At the HSE06 level, Ba3InGa2O8 [C2/m] shows a calculated energy gap of 2.5 eV.
At the HSE06 level, Hg5Te4Se [R3m] shows a calculated energy gap of 0.0 eV.
At the HSE06 level, PtInTe [Pca21] shows a calculated energy gap of 0.0 eV.
According to r2SCAN+rVV10, La3GaO [Pm-3m] has a calculated energy gap of 0.0 eV.
According to HSE06, Sr2NiPtO6 [C2/m] has a calculated energy gap of 0.6 eV.
According to HSE06, Y6NiS4 [Cmcm] has a calculated energy gap of 0.0 eV.
According to HSE06, AgHgSI [Pmma] has a calculated energy gap of 2.3 eV.
According to HSE06, LaBrCl [Cmcm] has a calculated energy gap of 0.0 eV.